Formula, Symmetry, Theory, E_form [eV/atom]
trigonal Ag2ZnSnO4, P-3m1, PBE, -0.75